{"formula": "NbSiC2", "sg": "P3m1", "case": "substitutional Sc on the Nb site (site 2 of 2), 1 of 8 replaced", "xc": "LDA", "remark": "doubtful: it includes the strain energy of another functional's geometry", "substitution energy E_sub [eV]": -0.18}